Simulation summary

InAlP2 (P-4m2) with C on 6.25% of the P sites (1.4×10²¹ cm⁻³) (ordered alloy, periodic array of neutral dopants, at the undoped r2SCAN lattice, no spin-orbit coupling) was studied in DFT (r2SCAN) (remark: not checked against measurements), where its doped-to-undoped band velocity ratio at the Fermi surface, corrected for supercell band folding equals 0.96, its retained spectral weight (unfolded band, Fermi surface) equals 98 %, its projection of the band onto C atoms at the Fermi surface equals 4.6 % and its host band weight on the substitution site before doping (at the Fermi surface) equals 4.8 %.

Within TASK on r2SCAN geometries, InGaZnO4 (space group R3m) doped with 1.4×10²¹ cm⁻³ V on 11.1% of the Zn sites (Ga and Zn ordered into separate layers, periodic impurities in the neutral charge state, lattice vectors from r2SCAN before doping, SOC off) (remark: not checked against measurements; the mass is rough, as the band is strongly mixed) is found to have a doped-to-undoped band velocity ratio at the Fermi surface, corrected for supercell band folding of 0.87.

Within TASK on r2SCAN geometries, Zn2SnO4 (P4122) with W on 25% of the Sn sites (3.1×10²¹ cm⁻³) (periodic array of neutral dopants, at the undoped r2SCAN lattice, no spin-orbit coupling) (remark: not checked against measurements) is found to have a v_doped/v_undoped (conduction band velocity, supercell folding corrected, at the filling level for one electron per dopant) of 0.98, a spectral weight retained by the unfolded CB at the energy that one electron per dopant would fill it to of 86 %, a W contribution to the conduction band at the energy reached by filling it with one electron per dopant of 4.3 % and a conduction-band character from the original atom on the dopant site before substitution, at the one-electron-per-dopant Fermi level of 6.4 %.

Within DFT (r2SCAN), InP (F-43m) with 6.25% of the In atoms replaced by Ga (1.2×10²¹ cm⁻³) (regular array of uncharged dopant atoms, r2SCAN+rVV10-optimized cell of the undoped host, spin-orbit effects omitted) (remark: not checked against measurements) is found to have a v_doped/v_undoped (conduction band velocity, supercell folding corrected, at the filling level for one electron per dopant) of 1, a spectral weight retained by the unfolded CB at the energy that one electron per dopant would fill it to of 95 %, a Ga contribution to the conduction band at the energy reached by filling it with one electron per dopant of 5.0 % and a conduction-band character from the original atom on the dopant site before substitution, at the one-electron-per-dopant Fermi level of 3.7 %.

Within DFT (r2SCAN), wurtzite CdSe (P63mc) with In on 1.39% of the Cd sites (2.4×10²⁰ cm⁻³) (periodic array of neutral dopants, at the undoped r2SCAN+rVV10 lattice, no spin-orbit coupling) (remark: not checked against measurements) is found to have a doped-to-undoped band velocity ratio at the Fermi surface, corrected for supercell band folding of 0.96, a retained spectral weight (unfolded band, Fermi surface) of 91 %, a projection of the band onto In atoms at the Fermi surface of 6.2 % and a host band weight on the substitution site before doping (at the Fermi surface) of 0.7 %.

AlAs (F-43m) with Be replacing 3.12% of the Al atoms (6.8×10²⁰ cm⁻³) (neutral dopants in a periodic supercell, undoped r2SCAN lattice parameters, without SOC) was studied in TASK on r2SCAN geometries (remark: not checked against measurements), where its doped-to-undoped band velocity ratio at the Fermi surface, corrected for supercell band folding equals 1, its retained spectral weight (unfolded band, Fermi surface) equals 96 %, its projection of the band onto Be atoms at the Fermi surface equals 1.1 % and its host band weight on the substitution site before doping (at the Fermi surface) equals 0.5 %.

Within TASK on r2SCAN geometries, rhombohedral (R3m) InGaZnO4 in which 4% of the Ga is replaced by Ge ([Ge] = 4.9×10²⁰ cm⁻³) (Ga and Zn ordered into separate layers, periodic impurities in the neutral charge state, lattice vectors from r2SCAN before doping, SOC off) (remark: not checked against measurements) is found to have a doped-to-undoped band velocity ratio at the Fermi surface, corrected for supercell band folding of 1.01, a retained spectral weight (unfolded band, Fermi surface) of 98 %, a projection of the band onto Ge atoms at the Fermi surface of 2.1 % and a host band weight on the substitution site before doping (at the Fermi surface) of 0.8 %.

Within TASK on r2SCAN geometries, rhombohedral (R3m) InGaZnO4 in which 4% of the Zn is replaced by Ti ([Ti] = 4.9×10²⁰ cm⁻³) (Ga and Zn ordered into separate layers, periodic impurities in the neutral charge state, lattice vectors from r2SCAN before doping, SOC off) (remark: not checked against measurements) is found to have a doped-to-undoped band velocity ratio at the Fermi surface, corrected for supercell band folding of 0.98, a retained spectral weight (unfolded band, Fermi surface) of 95 %, a projection of the band onto Ti atoms at the Fermi surface of 1.0 % and a host band weight on the substitution site before doping (at the Fermi surface) of 0.3 %.